ScZr4Ti [P-1, No. 2] | r2SCAN | Fermi-level density of states 0.80 per eV per atom
Cs2ScGaSe4 [Fddd, No. 70] | r2SCAN+rVV10 | theoretical band gap 2.67 eV
Sr2Ca3As4 [P2_1/c, No. 14] | r2SCAN+rVV10 | hull distance 0.0 meV per atom | cohesive energy (E_coh) 3.91 eV/atom | mass density 4.14 g/cc
CsYbSe2 [P6_3/mmc, No. 194] | r2SCAN+rVV10 | Yb 5d PDOS at EF (states/eV/Yb atom) 0.026 | Yb 4f PDOS at EF (states/eV/Yb atom) 1.95 | Se 4p PDOS at EF (states/eV/Se atom) 0.47
Ba3Hg10In [Immm, No. 71] | r2SCAN | second-order elastic constant C11 53.2 GPa | second-order elastic constant C12 34.1 GPa | second-order elastic constant C13 20.4 GPa | second-order elastic constant C22 51.2 GPa | second-order elastic constant C23 28.4 GPa | second-order elastic constant C33 54.0 GPa
Ca2Pt4AlSi3 [P-4m2, No. 115] | r2SCAN | Fermi-level density of states 0.51 per eV per atom
La2Cu3Si [Fmmm, No. 69] | r2SCAN | second-order elastic constant C11 85.3 GPa | second-order elastic constant C12 60.5 GPa | second-order elastic constant C13 67.0 GPa | second-order elastic constant C22 124 GPa | second-order elastic constant C23 64.5 GPa | second-order elastic constant C33 122 GPa
Ba2TiVS6 [P-3m1, No. 164] | r2SCAN | second-order elastic constant C11 86.4 GPa | second-order elastic constant C12 37.5 GPa | second-order elastic constant C13 19.5 GPa | second-order elastic constant C33 128 GPa | second-order elastic constant C44 0.7 GPa | second-order elastic constant C14 1.4 GPa
La2GaSb4 [P-4m2] | r2SCAN+rVV10 | Im ε_inter at ħω = 3 eV 16 | Im ε_inter at ħω = 5 eV 8.7
CoNi2PdN [P4/mmm] | r2SCAN | average Bader volume of Co 9.7 Å3 | average Bader volume of Ni 9.9 Å3 | average Bader volume of Pd 16.5 Å3 | average Bader volume of N 7.9 Å3
Hf2IrB2 [P4/mbm, No. 127] | r2SCAN | modulus of rigidity 177 GPa | Young's modulus 428 GPa | Poisson coefficient 0.21 | mass density 14.8 g/cc | bulk modulus −V(∂P/∂V) 245 GPa | AU 0.06
LiPrGe [P-62m, No. 189] | r2SCAN | optical dielectric constant (real part, 633 nm) 12 | optical dielectric constant (imaginary part, 633 nm) 24